## rhombohedral YOF (R-3m), As dopant on a F site (As_F), μi = μi(pure element) for every species
HSE06 hybrid DFT results
remark: not checked against measurements
energy of formation for net charge -1 with the electron chemical potential at the VBM: 14.57 eV
energy of formation for net charge -2 with the electron chemical potential at the VBM: 18.89 eV

## wurtzite AlN (P6_3mc), Mo dopant on an Al site (Mo_Al), under the most favourable growth conditions for the dopant, Δμ_Mo = 0 eV and Δμ_Al = -2.17 eV relative to the elemental phases
r²SCAN with HSE06 band edges results
remark: not checked against measurements
energy of formation for net charge +2 with the electron chemical potential at the VBM: -2.14 eV
energy of formation for net charge +1 with the electron chemical potential at the VBM: -0.34 eV
energy of formation for net charge 0 with the electron chemical potential at the VBM: 3.60 eV
energy of formation for net charge -1 with the electron chemical potential at the VBM: 8.03 eV
energy of formation for net charge -2 with the electron chemical potential at the VBM: 13.19 eV
defect formation energy at mid-gap: 2.46 eV

## ceria (CeO2), As dopant on an O site (As_O), under the most favourable growth conditions for the dopant, Δμ_As = 0 eV and Δμ_O = -3.28 eV relative to the elemental phases
r²SCAN with HSE06 band edges results
remark: not checked against measurements
energy of formation for net charge +4 with the electron chemical potential at the VBM: -5.15 eV
energy of formation for net charge +3 with the electron chemical potential at the VBM: -3.23 eV
energy of formation for net charge +2 with the electron chemical potential at the VBM: -0.35 eV

## zinc-blende GeSi, H in an interstitial position (H_i), at the chemical-potential limit giving the lowest formation energy, Δμ(H) = -0.71 eV (elemental reference)
r²SCAN with HSE06 band edges results
remark: not checked against measurements
energy of formation for net charge +1 with the electron chemical potential at the VBM: 1.74 eV
energy of formation for net charge 0 with the electron chemical potential at the VBM: 2.54 eV
energy of formation for net charge -1 with the electron chemical potential at the VBM: 2.72 eV
defect formation energy at mid-gap: 2.18 eV

## zinc-blende GaSb, Al in an interstitial position (Al_i), at the chemical-potential limit giving the lowest formation energy, Δμ(Al) = -0.06 eV (elemental reference)
r²SCAN+rVV10 with HSE06 band edges + a hydrogenic model with r²SCAN's band mass results
remark: an unsure finite-size correction; a lower state may be missing; not checked against measurements
energy of formation for net charge 0 with the electron chemical potential at the VBM: 2.76 eV

## zinc-blende GaAs (F-43m), vanadium (V, which isn't a vacancy) on Ga's site, in the growth that favours it most, with chemical potentials relative to the elements of -1.33 eV for V and -0.9 eV for Ga
r²SCAN with HSE06 band edges results
remark: not checked against measurements
energy of formation for net charge 0 with the electron chemical potential at the VBM: 1.19 eV
energy of formation for net charge -1 with the electron chemical potential at the VBM: 2.52 eV
defect formation energy at mid-gap: 1.19 eV

## ferroelectric orthorhombic ZrO2, Ni in an interstitial position (Ni_i), at the chemical-potential limit giving the lowest formation energy, Δμ(Ni) = 0 eV (elemental reference)
r²SCAN with HSE06 band edges results
remark: a lower state may be missing; not checked against measurements
energy of formation for net charge +4 with the electron chemical potential at the VBM: -4.74 eV
energy of formation for net charge +3 with the electron chemical potential at the VBM: -3.92 eV
energy of formation for net charge +2 with the electron chemical potential at the VBM: -2.71 eV
energy of formation for net charge +1 with the electron chemical potential at the VBM: -0.18 eV
energy of formation for net charge 0 with the electron chemical potential at the VBM: 3.61 eV
energy of formation for net charge -1 with the electron chemical potential at the VBM: 8.49 eV

## monoclinic GaAl7N8 (Cm), Ni dopant on a Ga site (Ni_Ga), ordered phase of the alloy, optimal growth conditions for incorporation, chemical potentials of -0.66 eV (Ni) and -0.27 eV (Ga) relative to their elemental references
r²SCAN with HSE06 band edges results
remark: not checked against measurements
energy of formation for net charge +2 with the electron chemical potential at the VBM: 2.60 eV
energy of formation for net charge +1 with the electron chemical potential at the VBM: 2.70 eV
energy of formation for net charge 0 with the electron chemical potential at the VBM: 3.39 eV
energy of formation for net charge -1 with the electron chemical potential at the VBM: 5.99 eV
energy of formation for net charge -2 with the electron chemical potential at the VBM: 10.80 eV
defect formation energy at mid-gap: 3.38 eV

## GeSi3 (P-4m2), interstitial Al, an ordered alloy, in the growth that favours it most, with chemical potentials relative to the elements of 0 eV for Al
r²SCAN with HSE06 band edges results
remark: a lower state may be missing; not checked against measurements
energy of formation for net charge +1 with the electron chemical potential at the VBM: 2.25 eV
defect formation energy at mid-gap: 2.71 eV

## tetragonal Zn2SnO4 (P4_122), Al dopant on a Zn site (Al_Zn), Wyckoff site 4a, coordination number 6 with O ligands, mean distance 2.13 Å, optimal growth conditions for this dopant, elemental-referenced chemical potentials -4.29 eV (Al) and -0.48 eV (Zn)
r²SCAN with HSE06 band edges + a hydrogenic model with r²SCAN's band mass results
remark: not checked against measurements
energy of formation for net charge 0 with the electron chemical potential at the VBM: 0.61 eV

## h-BN (P63/mmc), Pd on B's site, in the growth that favours it most, with chemical potentials relative to the elements of 0 eV for Pd and -1.77 eV for B
r²SCAN+rVV10 with HSE06 band edges results
remark: not converged with the cell's size; an unsure finite-size correction; not checked against measurements
energy of formation for net charge -3 with the electron chemical potential at the VBM: 19.35 eV

## monoclinic HfZrO4 (P2_1), C dopant on a Zr site (C_Zr), ordered phase of the alloy, optimal growth conditions for incorporation, chemical potentials of -1.89 eV (C) and -9.04 eV (Zr) relative to their elemental references
r²SCAN with HSE06 band edges results
remark: not checked against measurements
energy of formation for net charge +4 with the electron chemical potential at the VBM: -0.75 eV
energy of formation for net charge +3 with the electron chemical potential at the VBM: -0.13 eV
energy of formation for net charge +2 with the electron chemical potential at the VBM: 0.54 eV
energy of formation for net charge 0 with the electron chemical potential at the VBM: 2.11 eV
energy of formation for net charge -1 with the electron chemical potential at the VBM: 6.87 eV
energy of formation for net charge -2 with the electron chemical potential at the VBM: 10.15 eV